Computed values

Q: What does DFT-r2SCAN give for Fe6CoPd5 (Immm)?
A: The density of states within about 0.4 eV of the Fermi level is 0.681 states/eV per atom, the spin polarisation near the Fermi level is -65.36 % and the largest spin moment on one atom is 3.274 μB.

Task: estimate the DFT-r2SCAN result for a neutral Ca-on-Sn antisite in cubic CaInLaSn (F-43m) (32-atom host supercell, chemical potentials taken from the elemental phases) (remark: doubtful).
Answer: defect formation energy 0.66 eV

Q: What does WC give for the (10-11) trigonal Ba3In4Sr2 surface (P-3m1) (d_slab = 9.2 Å)?
A: The work function is 1.80 eV.

Task: estimate the DFT-r2SCAN result for the (100) tetragonal AgCuMg4 surface (I422) (d_slab = 13.0 Å).
Answer: calculated band gap 0.00 eV

Q: What does DFT-HSE06 give for Zr3Pd2Al (P4/mmm)?
A: The density of states within about 0.4 eV of the Fermi level is 0.724 states/eV per atom.

Task: estimate the vdW-DF2 result for monoclinic C2Hf4OS (C2/m).
Answer: calculated band gap 0.00 eV

Q: What does RPA@r2SCAN give for monoclinic H4HfS4Zr (C2/m)?
A: The energy of formation is -1.07 eV per atom.

Task: estimate the DFT-HSE06 result for the (110) orthorhombic Se3Sn2Sr surface (Pmc21) (d_slab = 11.3 Å).
Answer: calculated band gap 1.28 eV

Q: What does MACE-MPA-0 (machine-learned potential) give for a neutral missing Sn atom in orthorhombic Rh5Sn (Cmmm) (Rh-rich limit, 36-atom supercell)?
A: The defect formation energy is 2.08 eV.

Q: What does DFT-PBEsol give for Cl substituting for F in LiOsF6 (R-3) (4.17% Cl)?
A: The calculated widest gap near the Fermi level is 0.900 eV and the calculated gap between filled and empty levels is 0.900 eV.

Task: estimate the DFT-PBEsol result for monoclinic Ba2BiNbO6 (C2/m).
Answer: mean electron mass 0.48 electron masses

Q: What does DFT-HSE06 give for monoclinic SeTe3Zr4 (Pm)?
A: The transverse speed of sound in a polycrystal is 2.698 km/s and the elastic Debye temperature is 313.1 K.

Task: estimate the DFT-HSE06 result for Ta2Mo2Se7Te (Pm).
Answer: density of states within about 0.4 eV of the Fermi level 0.405 states/eV per atom

Q: What does DFT-PBEsol give for orthorhombic CoCu5Pd3 (Imm2)?
A: The density is 10.31 g/cm³, the mean distance to the nearest neighbour is 2.551 Å, the lattice constant a is 3.526 Å, the lattice constant b is 8.042 Å, the lattice constant c is 7.906 Å and the mean distance from Pd to its 12 nearest neighbours is 2.610 Å.

Task: estimate the HSE12s result for monoclinic As2Ba4ClI (P2/m).
Answer: calculated widest gap near the Fermi level 1.697 eV and calculated gap between filled and empty levels 1.697 eV

Task: estimate the DFT-PBEsol result for a neutral missing Bi atom in monoclinic Bi2Ra2Zn (C2/c) (30-atom host supercell, chemical potentials taken from the elemental phases).
Answer: defect formation energy 2.28 eV

Q: What does DFT-PBEsol give for tetragonal AgGa12Y3 (P4/mmm)?
A: The density of states within about 0.4 eV of the Fermi level is 0.337 states/eV per atom.

Task: estimate the DFT-HSE06 result for Al-site Pd in wurtzite aluminium nitride (site fraction 1/36).
Answer: calculated widest gap near the Fermi level 2.402 eV, calculated gap between filled and empty levels 1.902 eV, net spin moment of the cell 3 μB and largest spin moment on one atom 1.234 μB
Experimentally, undoped AlN (wurtzite, P63mc) has a band gap of 6.2 eV (300 K, direct).

Task: estimate the DFT-PBEsol result for the (10-10) hexagonal AlRuZr surface (P-62m) (d_slab = 8.4 Å).
Answer: surface energy 1.92 J/m²

Q: What does DFT-HSE06 give for the (110) monoclinic Ga5Mg surface (C2/m) (d_slab = 3.7 Å) (remark: doubtful)?
A: The work function is 4.33 eV.

Task: estimate the DFT-r2SCAN result for a neutral missing Cu atom in tetragonal CuF5Rb2 (P4/mmm) (supercell size: 32 atoms) (remark: doubtful: the moment doesn't fit the electron count, so bands are partly filled on this k-mesh).
Answer: net spin moment of the cell 1.283 μB and largest spin moment on one atom 1.128 μB

Task: estimate the r2SCAN+D3(BJ)-ATM result for Br-site Te in rhombohedral AuBa2BrO2 (R-3m) (site fraction 1/4).
Answer: substitution energy 3.34 eV

Q: What does DFT-HSE06 give for CsCl-type SmTl?
A: The net moment is 2.91 μB per atom.

Task: estimate the DFT-HSE06 result for the (11-20) rhombohedral AgCoCu2 surface (R3m) (d_slab = 5.2 Å).
Answer: net moment 0.51 μB per atom